crystal	space group	theory	bulk modulus B [GPa]
Cu$_2$ScInS$_3$Te	P1, No. 1	GGA-PBEsol	55
Nb2Pd3	Immm	GGA-PBEsol	217
CuAuSn	I4mm, No. 107	GGA-PBEsol	111
NbIrPb	F-43m, No. 216	PBE0+SOC	183
TiSnS$_2$Te$_2$	P3m1, No. 156	rVV10	29
NiCuAg$_3$	Cm, No. 8	EAM (force field)	117
TaNbPd$_{10}$	C2/m, No. 12	PET-OMat-S (machine-learned potential)	175
Lu2ZrInO	P4/mmm, No. 123	MACE-MPA-0 (machine-learned potential)	96
Y$_2$ScInN$_4$	Cmmm, No. 65	GGA-PBEsol	177
Sr$_2$HgO$_3$	I4/mmm, No. 139	GGA-PBEsol	98
Sr$_2$SiO$_4$ (distrontium silicate)	I4/mmm, No. 139	SevenNet-l3i5 (machine-learned potential)	130
MgLaAuGe2	I-4m2	PET-MAD-S 1.6 (machine-learned potential)	76
TiPtAl$_5$	P4/mmm, No. 123	GGA-PBEsol	121
MoZn$_2$Al	P4/mmm, No. 123	HSE	145
Co$_2$Sn$_3$	P-3m1, No. 164	SevenNet-l3i5 (machine-learned potential)	94
Li2AcBSe4	I-42m	PET-OMat-S+D3(BJ) (machine-learned potential)	60
B2NP	P-4m2	GGA-PBEsol	237
Nb$_3$Ru	Fm-3m, No. 225	PET-OMAD-S (machine-learned potential)	201
Nb$_3$Mo$_2$WB$_6$	C2, No. 5	GGA-PBEsol	307
HfTi$_2$C$_3$	P3m1, No. 156	GGA-PBEsol	168
WMoIrRu	Pmmm, No. 47	PET-OMat-S (machine-learned potential)	304
CaGe$_2$Si$_2$	P6$_3$/mmc, No. 194	PET-OMAD-S (machine-learned potential)	62
TaMoAuPt	Pmmm, No. 47	rev-vdW-DF2	243
Be$_3$Cd$_2$STe$_4$	Cm, No. 8	MACE-MPA-0 (machine-learned potential)	49